{"compound": "amorphous gallium zinc oxide with an atomic Ga:Zn ratio of 1:2", "system": "Ga atom (bonded to 4 O; 3.93 Å from the defect) at an O vacancy (charge +2; the missing O was bonded to 1 Ga and 2 Zn; nearest metals Zn at 2.1 Å, Ga at 2.5 Å, Zn at 2.5 Å, Ga at 2.6 Å and Ga at 3.7 Å)", "method": "r2SCAN", "remark": "not checked against measurements; a learned potential made the glass; without the cell's charged background, about 0.2 eV higher per unit of positive charge; with the core hole its sign may differ", "initial-state Ga 1s binding energy relative to the average for gallium in the defect-free film [eV]": -0.07, "defect-induced initial-state shift in the Ga 1s binding energy of the same atom [eV]": 0.02}
{"compound": "one Pt atom on free-standing monolayer h-BN with a 21.8° tilt boundary of pentagons and heptagons, with B-B bonds", "system": "where it lands from above", "method": "r²SCAN+rVV10", "remark": "this method missed its lab check", "height above the mid-plane of the sheet [Å]": 2.10}
{"compound": "loss of one I atom from adsorbed MoOI3 to the surface, forming MoOI2* and I*, on Si-terminated Mo3Si(110)", "method": "optB88-vdW//rev-vdW-DF2", "remark": "the same calculation in rev-vdW-DF2 missed its lab check", "energy barrier for the surface reaction from the adsorbed initial state [eV]": 0.19}
{"compound": "Hf1 O4 Zr1", "space_group": "No. 7", "system": "rhodium-on-hafnium substitution, polar orthorhombic phase, Hf and Zr in alternate (001) planes, charge -1, atom: O with 1 Hf at 2.02 Å and 2 Zr at 2.02 to 2.14 Å, 2.9 Å from the defect", "method": "r²SCAN ΔSCF", "remark": "such values missed their lab check", "O 1s core-level shift relative to the same site in the perfect crystal [eV]": -0.68, "O 1s core-level binding energy shift relative to the average over O sites in the perfect crystal [eV]": -0.45, "initial-state contribution to the O 1s core-level shift relative to the same site in the perfect crystal [eV]": -0.66, "final-state relaxation contribution to the O 1s BE shift from the perfect-lattice value at the same site [eV]": -0.02}
{"compound": "N/NiAl(100) adlayer system with atomic N on the Al termination", "system": "surface cell area 1.0 nm²", "method": "harmonic free energies on r²SCAN+rVV10//rev-vdW-DF2", "remark": "not checked against measurements; rough, and ignores reactions; a lower bound, as no denser layer was counted", "equilibrium coverage at 200 °C and 10 Pa N2 [per nm²]": 12.1, "equilibrium coverage at 300 °C and 10 Pa N2 [per nm²]": 12.1, "equilibrium coverage at 400 °C and 10 Pa N2 [per nm²]": 12.1}
{"compound": "the aqueous cleavage of the Si-F bond of Si(OH)3-F by water (helped by NH3)", "system": "3 further explicit waters, etchant at 1 mol/L, associative path", "method": "LC-ωPBE-D3(BJ)/SMD//B3LYP-D4", "remark": "this method missed its lab check", "free energy of activation ΔG_act (25 °C, max. rise from reactants or any prior minimum) [kJ/mol]": 39.7, "log10 of the per-bond transition state theory rate in s⁻¹ at 25 °C in 1 M etchant": 5.8}
{"compound": "perovskite (SrTiO3)_4 containing 1 Sr-site La and 1 Ti-site Al", "system": "lowest arrangement found, (110) film clamped to the lattice of SrRuO3, space group P1, pseudocubic axes a ≤ b, single domain at 0 K and fixed strain", "method": "PBEsol", "remark": "the same calculation in r2SCAN+rVV10 missed its lab check; functionals disagree on how polar it is; for one orientation of the dopants; seems to include a switch that may be irreversible; the cell is polar, so this may be a frozen ferroelectric's response; r2SCAN+rVV10 missed a lab check of how strain shifts anatase's soft mode; omits the quantum motion that keeps real SrTiO3 non-polar", "out-of-plane polarization change ΔP⊥ under a field of 1 MV/cm applied in the softer sense [μC/cm2]": 17.67, "out-of-plane Wst at 1 MV/cm (softer field polarity) [J/cm³]": 4.35}
{"compound": "amorphous Al2O3 with 7.2 OH/nm²", "system": "reaction Mo(C6H6)2 → Mo(C6H6)* + C6H6 at a full inhibitor layer of (dimethylamino)trimethylsilane (bound by SiMe3(NMe2) + H* → SiC3H9* + C2H7N; 2.7 per nm²), less one molecule per cell,, 10 Pa gas pressure, 1.11 nm² cell", "method": "transition-state theory on HSE06-D3(BJ)//r²SCAN+rVV10", "remark": "not checked against measurements; a structure isn't fully relaxed; from a constrained structure, not a true saddle; one patch of a glass that a learned potential made; the slab has a lower form; the true top may be higher; with estimated vibrations", "log10 of the reaction probability at 250 °C": -13.2}
{"compound": "perovskite-structured SrZrO3", "system": "Pnma phase, (110) film biaxially strained by -2%", "method": "DD-PBE0 on r²SCAN+rVV10 geometries", "remark": "not checked against measurements", "computed VBM–CBM gap [eV]": 5.9}
{"compound": "RuSi", "space_group": "Pm-3m", "system": "free-standing 0.57 nm diameter [100] nanowire, 6 atoms per repeat, as Ru3Si3, 300 K, current along the wire", "method": "r2SCAN", "remark": "not checked against measurements", "conductance in the ballistic limit [G₀]": 2.49, "G_ballistic/A [×10¹⁵ S/m²]": 0.758, "ballistic conductance per area normalized to the bulk value": 1.75, "(σ/τ)/(σ/τ)_bulk at equal constant τ": 0.847}
{"compound": "Ni2NbAl", "space_group": "Fm-3m", "method": "r2SCAN", "remark": "not checked against measurements; the lattice has imaginary phonons at 295 K in one or more functionals", "ballistic-limit conductance per cross-sectional area, current crossing the (001) plane [×10¹⁵ S/m²]": 0.565, "ballistic-limit conductance per cross-sectional area, current crossing the (110) plane [×10¹⁵ S/m²]": 0.595, "ballistic-limit conductance per cross-sectional area, current crossing the (111) plane [×10¹⁵ S/m²]": 0.620, "mean ballistic G/A, averaged over all planes [×10¹⁵ S/m²]": 0.597}
{"compound": "β-Si3N4", "system": "missing silicon atom complexed with a germanium-on-silicon substitution, charge -1, spin 1/2, about C1 symmetry, nucleus: N with 3 Si at 1.74 to 1.75 Å, 2.6 Å from the atom with the most spin", "method": "r²SCAN on HSE06 geometries", "remark": "in a test radical the isotropic part was over 25% off the all-electron value", "isotropic hyperfine parameter A_iso of ¹⁴N [MHz]": 13.1, "¹⁴N anisotropic hyperfine constant b (A∥ = a + 2b) [MHz]": 5.76}
{"compound": "LaAlO3 (amorphous)", "system": "reaction La-O + HF → La-F + H-O of one molecule with one La-O bond, at a representative 2.5 Å La–O bond, with the attacked La coordinated by 6 O, and the leaving O by 1 Al and 3 La at 94°, 98° and 141° to that bond", "method": "r²SCAN+rVV10", "remark": "this method missed its lab check on reaction energies; a learned potential made the glass; other bonds change too; the search is unsure in glasses with a metal; the molecule falls apart with no barrier", "reaction energy ΔE referenced to the isolated molecule and the bare glass, negative if favorable [eV]": -1.25}
{"compound": "HBr on an otherwise clean Pd(111) surface", "system": "coverage 0.95 per nm², reacted: split into Br (on Pd) and H (on Pd), 1 Br-H bond opened", "method": "RPBE", "remark": "the same calculation in r2SCAN+rVV10 missed its lab check", "reactive adsorption energy from the gas (negative if exothermic) [eV]": -1.37}
{"compound": "adsorbed CH on Mo(110)", "method": "r²SCAN+rVV10//rev-vdW-DF2", "remark": "the same calculation in rev-vdW-DF2 missed its lab check", "E_f (vs. CH4(g), H2(g)) [eV]": 0.16}
{"compound": "Ru", "space_group": "No. 194", "system": "(11-20)-oriented surface, 16.2 Å slab model cut between planes separated by 1.35 Å, atomic positions optimized in a (1×1) cell", "method": "r2SCAN", "remark": "r2SCAN probably overstates the clean faces' magnetism", "E_vac − EF [eV]": 4.3, "experiment": "Ru (hcp, P63/mmc): work function 4.71 eV (298 K)"}
{"compound": "gas-phase reaction Si(NMe2)3(Me-amd) → Si(NMe2)3 + Me-amd", "system": "Me-amd: N,N'-dimethylacetamidinato", "method": "r²SCAN-D4//PBE0-D3(BJ)", "remark": "not checked against measurements", "bond dissociation enthalpy (BDE) at 298 K [kJ/mol]": 372.9}
{"compound": "Be-alloyed rock-salt MgO containing 1 Be in place of Mg per 16 formula units", "system": "(001) epitaxial film at a biaxial misfit strain of 0%, R3m phase, pseudocubic axes chosen so that a ≤ b", "method": "r²SCAN+rVV10", "remark": "this method missed its lab check; r2SCAN+rVV10 missed a lab check of how strain shifts anatase's soft mode", "frequency of the a-polarised soft phonon [cm^-1]": 414, "soft TO mode frequency for E ∥ b [cm^-1]": 414, "soft-mode frequency (E ∥ c) [cm^-1]": 414, "relative weight of the soft mode in the phonon part of the permittivity (E ∥ a)": 0.20, "fractional soft-mode contribution to ε_ion along b": 0.20, "soft-mode fraction of the ionic dielectric constant along c": 0.26}
{"compound": "bare cubic TaN(100), distorted", "system": "C atom (in C2H6N; bonded to 3 H and N; one of 2 alike) of reacted SiMe3(NMe2) (split into C3H9Si (on N) and C2H6N (on Ta)), coverage 0.65 per nm²", "method": "RPBE ΔSCF on r²SCAN+rVV10 geometries", "remark": "its lab check passed, but had no case like this; the thin slab distorts; the surface is metastable, as it has a lower form; the slab is probably too thin, so it may be 0.4 eV off; other products may be lower", "EB(C 1s) (EF = 0, calibrated to one experimental line) [eV]": 285.89}
{"compound": "Co", "space_group": "No. 194", "system": "brittle cleavage along a (0001) sheet of Te solutes occupying Co lattice sites, 4.78 Te atoms/nm² (1 per 4 primitive surface cells), charge-neutral supercell, cleaved between atomic layers 1.98 Å apart", "method": "PBEsol", "tensile stress across the cleavage plane when rigidly opened by 2.2 Å [GPa]": 4.07}
{"compound": "decomposition of adsorbed SiH3I to adsorbed SiH3 and adsorbed I on silicon-terminated TiSi(210) (indexed with b < c < a)", "method": "RPBE//rev-vdW-DF2", "remark": "it probably has a faster way to split", "energy barrier for the surface reaction from the adsorbed initial state [eV]": 0.03, "transition-state energy relative to the gas-phase reactant [eV]": -0.72}
{"compound": "Ti substituting for Co at the coincidence interface of Si-terminated CoSi2(111) with Ta-terminated WC-type TaN(0001)", "system": "Co-site substitutional solute 1.2 Å off the interface plane, 1 solute per 0.86 nm², 7:12 surface-cell ratio, 10.9° in-plane rotation, TaN under -2.2% and -2.2% strain", "method": "r2SCAN", "remark": "not checked against measurements; an idealized interface, with no sites tried inside the TaN", "solute segregation energy, referenced to a substitutional site in bulk CoSi2 (negative values favour segregation) [eV]": -0.03}
{"compound": "Si", "system": "iron at an interstitial site complexed with a substitutional indium atom, charge +1, spin 2, about Cs symmetry, nucleus: Si with 4 Si at 2.34 to 2.35 Å, 4.83 Å from the atom with the most spin", "method": "HSE06", "remark": "the isotropic part lacks core polarization", "eigenvalue of A(²⁹Si) closest to zero [MHz]": -2.27, "²⁹Si hyperfine parameter A2 (principal values ordered by magnitude) [MHz]": -2.27, "²⁹Si A-tensor eigenvalue of greatest magnitude [MHz]": -5.12}
{"compound": "elementary step *HCN → *CH + *N on the Si/Ti-terminated (131) facet of TiSi2 (C54 structure, a < b < c)", "method": "harmonic transition-state theory on optB88-vdW//rev-vdW-DF2", "remark": "the same calculation in rev-vdW-DF2 missed its lab check on barriers", "log10(k_rev/s⁻¹) at 300 °C, per site at unit coverages": -3.1, "log10 of the reaction probability per gas-surface collision at 300 °C": 0.0}